Relaxed structures from a DFT study of 4H-SiC (P63mc) with Pb on 6.25% of the C sites (3.0×10²¹ cm⁻³); periodic array of neutral dopants, site beside 4 Si (hexagonal), at the undoped r2SCAN lattice

They can include metastable forms, forms that only their symmetry keeps from distorting, and reference structures, such as a clean host or a free molecule. Many lattices were held, and may come from another functional.

A doped cell (PbSi16C15), relaxed in r2SCAN on the undoped crystal's lattice:
{"group": "P3m1", "cell": {"a": 6.156, "c": 10.077}, "sites": [["C", "1a", 0, 0, 0.6875], ["C", "1b", "1/3", "2/3", 0.9376], ["C", "1c", "2/3", "1/3", 0.4397], ["C", "3d", 0.0007, 0.5003, 0.6874], ["C", "3d", 0.1691, 0.3382, 0.4491], ["C", "3d", 0.343, 0.1715, 0.927], ["C", "3d", 0.5066, 0.0132, 0.1821], ["Pb", "1a", 0, 0, 0.1849], ["Si", "1a", 0, 0, 0.5], ["Si", "1a", 0, 0, 0.9552], ["Si", "1b", "1/3", "2/3", 0.7498], ["Si", "1c", "2/3", "1/3", 0.2512], ["Si", "3d", 0.2079, 0.4157, 0.2706], ["Si", "3d", 0.3393, 0.1696, 0.7447], ["Si", "3d", 0.5002, 0.0005, 0.5057], ["Si", "3d", 0.501, 0.0019, 0.9962]]}

A doped cell (PbSi16C15), relaxed in r2SCAN on the undoped crystal's lattice:
{"group": "P3m1", "cell": {"a": 6.156, "c": 10.077}, "sites": [["C", "1a", 0, 0, 0.1865], ["C", "1a", 0, 0, 0.6869], ["C", "1b", "1/3", "2/3", 0.9384], ["C", "3d", 0.0019, 0.501, 0.7021], ["C", "3d", 0.0099, 0.5049, 0.1776], ["C", "3d", 0.1619, 0.3238, 0.4331], ["C", "3d", 0.3313, 0.1656, 0.9394], ["Pb", "1c", "2/3", "1/3", 0.4383], ["Si", "1a", 0, 0, 0.0012], ["Si", "1a", 0, 0, 0.4993], ["Si", "1b", "1/3", "2/3", 0.7597], ["Si", "1c", "2/3", "1/3", 0.2079], ["Si", "3d", 0.0057, 0.5028, 0.9952], ["Si", "3d", 0.0841, 0.542, 0.5251], ["Si", "3d", 0.167, 0.334, 0.2461], ["Si", "3d", 0.3318, 0.1659, 0.7541]]}
